Calculated properties

crystal & space group & theory & remark & result \\
\hline
MnNi & R$\bar{3}$m, rhombohedral & GGA-PBEsol & doubtful & theoretical density 9.171 g/cm^3; average nearest-neighbour interatomic distance 2.422 angstrom; cell length a 2.422 angstrom; c-axis lattice parameter 12.15 angstrom; ⟨d⟩ from the Mn site to its 12 NNs 2.441 angstrom \\
Cu2GeO2 & C2/c & GGA-PBEsol & - & theoretical density 6.257 g/cm^3; average nearest-neighbour interatomic distance 1.881 angstrom; cell length a 7.586 angstrom; b 7.795 angstrom; c-axis lattice parameter 5.391 angstrom; interaxial angle β in the conventional cell 129.5 deg \\